Simulation summary

* amorphous In-Ga-O with In:Ga = 1:5, O atom (bonded to 1 In and 2 Ga; 3.59 Å from the defect) at interstitial H (charge +1; as a hydroxyl; nearest metals Ga at 2.4 Å, Ga at 2.5 Å, Ga at 2.6 Å, Ga at 3.0 Å and Ga at 3.4 Å): HSE06 on r2SCAN geometries (remark: such values missed their lab check; a learned potential made the glass) oxygen-17 quadrupolar coupling C_Q 6.23 MHz
* GeS2 glass, one NH3 molecule, at one cell's bottleneck, in a ring of 11 Ge and 11 S atoms, centred 2.4 Å from the nearest atom of the undisturbed glass, closest contact H to S 2.24 Å: r2SCAN+rVV10 (remark: a learned potential made the glass; the barrier is only a lower bound for its path; a lower path may be missing) hop distance over the barrier 1.7 Å, greatest start-to-end displacement of an atom of the glass matrix in the activated hop 0.5 Å, ΔE‡ for that one hop from the shallower to the deeper site (coarser settings) 0.15 eV, single-hop migration barrier from the deeper site (coarser settings) 0.57 eV
* amorphous In-Zn oxide (In:Zn = 1:2), O atom (bonded to 2 In and 2 Zn; 3.00 Å from the defect) at an O vacancy (charge +2; the missing O was bonded to 1 In and 3 Zn; nearest metals Zn at 2.1 Å, Zn at 2.3 Å, In at 2.6 Å, Zn at 2.9 Å and Zn at 2.9 Å): HSE06 on r2SCAN geometries (remark: such values missed their lab check; a learned potential made the glass; the sign means little, as η is near 1) oxygen-17 quadrupolar coupling C_Q 2.73 MHz
* tetragonal dizirconium silicide [I4/mcm, No. 140], Zr on Si's site paired with one Si vacancy: r²SCAN (remark: not checked against measurements; a lower path may exist; the path runs obliquely to this direction) migration volume in the basal plane 13.2 Å^3, effective attempt frequency from the Vineyard formula, within the basal plane 150 THz, unstable-mode frequency (magnitude) at the saddle point for a jump in the ab plane 4.5 THz
* otherwise clean AlAs(110) surface, reaction C2H5* + H* → C2H6(g) (recombinative desorption) at two bonded surface atoms (Al-C2H5 and As-H), 1.36 nm² slab cell: RPBE//r2SCAN+rVV10 (remark: r2SCAN+rVV10 missed its lab check on barriers; a higher saddle may lie on the way) activation energy 1.24 eV, activation energy of the reverse reaction starting from the adsorbed products 1.64 eV
* amorphous GeSe2, one H2O molecule, at one cell's bottleneck, in a ring of 10 Ge and 10 Se atoms, centred 2.46 Å from the nearest atom of the undisturbed glass, closest contact H to Se 2.33 Å: r2SCAN+rVV10 (remark: not checked against measurements; a learned potential made the glass; one of the path's saddles is unconfirmed, so the barrier may be too low) E_TS − E_gas for permeation (TS: highest point of the easiest path through the glass, gas: free-gas reference state) -0.08 eV, migration barrier from the lowest-energy site to the highest saddle point on the most favorable path through the glass 0.58 eV, ZPE correction to the permeation barrier 0.05 eV
* Si(110) surface capped with one H per outermost atom and then modified by adding HF at an areal density of 0.8 nm⁻², recoil ejection of SiHF from the surface, single trajectory, recoil energy 6.557 eV, whole SiHF group kicked along the outward surface normal, 2 Si–Si bonds to the surface, group's Si atom 1.45 Å below the topmost atom, 1.25 nm² cell, 0 K: r2SCAN molecular dynamics ΔPE at 10.3 fs 0.75 eV, ΔPE at 22.3 fs 2.23 eV, ΔPE at 35.8 fs 3.67 eV, ΔPE at 55.3 fs 4.93 eV, ΔPE at 86.8 fs 5.66 eV
* N on O's site in amorphous InGaZnO4 (cooled at 270 K/ps), at an O site originally bonded to Ga at 1.87 Å, Ga at 1.92 Å, In at 2.18 Å, Zn at 2.22 Å, Fermi level at the conduction band minimum, against ½N2 and ½O2: HISS (remark: a learned potential made the glass; not checked against measurements, and a related check on crystals missed; one site in one model; may include the glass's own relaxation; includes a lasting rearrangement of the glass) ΔE_f (charge -1) 3.03 eV